According to r²SCAN molecular dynamics, the recoil ejection of F from the surface of rearranged form of fluorinated β-Ga2O3(010), with terminal F and bridging F (kick along the outward normal to the F atom, which has 1 F-Ga bond to the surface and is outermost, 1.37 nm² cell at 0 K) (remark: not checked against measurements; from the kinematics of one elastic head-on hit from behind, so not a sputtering threshold) has a minimum He ion energy needed to transfer the threshold recoil energy of 9.72 eV, a minimum Ne ion energy needed to transfer the threshold recoil energy of 5.59 eV, a minimum Ar ion energy needed to transfer the threshold recoil energy of 6.39 eV, a minimum Kr ion energy needed to transfer the threshold recoil energy of 9.27 eV, a minimum Xe ion energy needed to transfer the threshold recoil energy of 12.6 eV and an incident e⁻ energy at the onset of ejection by direct momentum transfer of 46.3 keV.
At the r²SCAN molecular dynamics level, the recoil ejection of Cl from the surface of α-quartz SiO2(0001) with 9.7 geminal silanols per nm², then modified (OH replaced by Cl: 0.7 per nm²) (PKA: outermost Cl with 1 Cl–Si bond to the surface, direction: outward normal, cell: 1.44 nm², temperature: 0 K) (remark: not checked against measurements; from the kinematics of one elastic head-on hit from behind, so not a sputtering threshold) shows a minimum He ion energy needed to transfer the threshold recoil energy of 16.8 eV, a minimum Ne ion energy needed to transfer the threshold recoil energy of 6.62 eV, a minimum Ar ion energy needed to transfer the threshold recoil energy of 6.14 eV, a minimum Kr ion energy needed to transfer the threshold recoil energy of 7.32 eV, a minimum Xe ion energy needed to transfer the threshold recoil energy of 9.14 eV and an incident e⁻ energy at the onset of ejection by direct momentum transfer of 90.8 keV.
According to r²SCAN molecular dynamics, the recoil ejection of Cl from the surface of initially clean Si(100)-p(2×2) (asymmetric dimers) with 5.1 HCl/nm² added (PKA: outermost Cl with 1 Cl–Si bond to the surface, direction: outward normal, cell: 1.18 nm², temperature: 0 K) (remark: this method missed its lab check on differences between elements' cohesive energies; the fragment may still share charge with the slab where its flight was stopped; from the kinematics of one elastic head-on hit from behind, so not a sputtering threshold) has a minimum He ion energy needed to transfer the threshold recoil energy of 14.0 eV, a minimum Ne ion energy needed to transfer the threshold recoil energy of 5.52 eV, a minimum Ar ion energy needed to transfer the threshold recoil energy of 5.12 eV, a minimum Kr ion energy needed to transfer the threshold recoil energy of 6.10 eV, a minimum Xe ion energy needed to transfer the threshold recoil energy of 7.62 eV and an incident e⁻ energy at the onset of ejection by direct momentum transfer of 76.7 keV.
According to r²SCAN molecular dynamics, the recoil ejection of Br from the surface of clean Cu(111) surface after addition of 1.5 Br/nm² (momentum imparted along the outward normal to the topmost atom, Br, held to the surface by 3 Br-Cu bonds, 0.66 nm² surface cell at 0 K) (remark: this method missed its lab check on differences between elements' cohesive energies; from the kinematics of one elastic head-on hit from behind, so not a sputtering threshold) has a minimum He ion energy needed to transfer the threshold recoil energy of 18.6 eV, a minimum Ne ion energy needed to transfer the threshold recoil energy of 5.24 eV, a minimum Ar ion energy needed to transfer the threshold recoil energy of 3.79 eV, a minimum Kr ion energy needed to transfer the threshold recoil energy of 3.37 eV, a minimum Xe ion energy needed to transfer the threshold recoil energy of 3.58 eV and an incident e⁻ energy at the onset of ejection by direct momentum transfer of 111 keV.
At the r²SCAN molecular dynamics level, the recoil ejection of Cl from the surface of amorphous HfO2 with 6.7 OH per nm², then modified (OH replaced by Cl: 0.8 per nm²) (PKA: outermost Cl with 1 Cl–Hf bond to the surface, direction: outward normal, cell: 1.19 nm², temperature: 0 K) (remark: not checked against measurements; the fragment may still share charge with the slab where its flight was stopped; a learned potential made the glass; from the kinematics of one elastic head-on hit from behind, so not a sputtering threshold) shows a minimum He ion energy needed to transfer the threshold recoil energy of 17.2 eV, a minimum Ne ion energy needed to transfer the threshold recoil energy of 6.78 eV, a minimum Ar ion energy needed to transfer the threshold recoil energy of 6.29 eV, a minimum Kr ion energy needed to transfer the threshold recoil energy of 7.51 eV, a minimum Xe ion energy needed to transfer the threshold recoil energy of 9.37 eV and an incident e⁻ energy at the onset of ejection by direct momentum transfer of 92.9 keV.
At the r²SCAN molecular dynamics level, the recoil ejection of F from the surface of initially bare TiN(100), then modified (added F: 8.4 per nm²) (kick along the outward normal to the F atom, which has 1 F-Ti bond to the surface and is outermost, 0.71 nm² cell at 0 K) (remark: not checked against measurements; from the kinematics of one elastic head-on hit from behind, so not a sputtering threshold) shows a minimum He ion energy needed to transfer the threshold recoil energy of 11.0 eV, a minimum Ne ion energy needed to transfer the threshold recoil energy of 6.33 eV, a minimum Ar ion energy needed to transfer the threshold recoil energy of 7.24 eV, a minimum Kr ion energy needed to transfer the threshold recoil energy of 10.5 eV, a minimum Xe ion energy needed to transfer the threshold recoil energy of 14.3 eV and an incident e⁻ energy at the onset of ejection by direct momentum transfer of 52.1 keV.
At the r²SCAN molecular dynamics level, the recoil ejection of N from the surface of rearranged form of bare β-Si3N4(0001) (kick 25° from the outward normal at a random open azimuth to the N atom, which has 2 N-Si bonds to the surface and is outermost, 1.50 nm² cell at 0 K) (remark: not checked against measurements; from the kinematics of one elastic head-on hit from behind, so not a sputtering threshold) shows a minimum He ion energy needed to transfer the threshold recoil energy of 14.1 eV, a minimum Ne ion energy needed to transfer the threshold recoil energy of 10.0 eV, a minimum Ar ion energy needed to transfer the threshold recoil energy of 12.6 eV, a minimum Kr ion energy needed to transfer the threshold recoil energy of 19.8 eV, a minimum Xe ion energy needed to transfer the threshold recoil energy of 27.9 eV and an incident e⁻ energy at the onset of ejection by direct momentum transfer of 58.7 keV.
According to r²SCAN molecular dynamics, the recoil ejection of Cl from the surface of H-passivated Si₀.₅Ge₀.₅(100)-2×1 (one H on every dimer atom) after an uptake of 0.8 HCl/nm² (PKA: outermost Cl with 1 Cl–Si bond to the surface, direction: outward normal, cell: 1.22 nm², temperature: 0 K) (remark: not checked against measurements; from the kinematics of one elastic head-on hit from behind, so not a sputtering threshold) has a minimum He ion energy needed to transfer the threshold recoil energy of 13.4 eV, a minimum Ne ion energy needed to transfer the threshold recoil energy of 5.28 eV, a minimum Ar ion energy needed to transfer the threshold recoil energy of 4.90 eV, a minimum Kr ion energy needed to transfer the threshold recoil energy of 5.84 eV, a minimum Xe ion energy needed to transfer the threshold recoil energy of 7.29 eV and an incident e⁻ energy at the onset of ejection by direct momentum transfer of 73.5 keV.
According to r²SCAN molecular dynamics, the recoil ejection of Al from the surface of pristine Al(111) (kick 50° from the outward normal at a random open azimuth to the Al atom, which has 9 Al-Al bonds to the surface and is outermost, 0.83 nm² cell at 0 K) (remark: this method missed its lab check on differences between elements' cohesive energies; it probably has to squeeze past another atom; from the kinematics of one elastic head-on hit from behind, so not a sputtering threshold) has a minimum He ion energy needed to transfer the threshold recoil energy of 14.2 eV, a minimum Ne ion energy needed to transfer the threshold recoil energy of 6.52 eV, a minimum Ar ion energy needed to transfer the threshold recoil energy of 6.64 eV, a minimum Kr ion energy needed to transfer the threshold recoil energy of 8.67 eV, a minimum Xe ion energy needed to transfer the threshold recoil energy of 11.3 eV and an incident e⁻ energy at the onset of ejection by direct momentum transfer of 73.3 keV.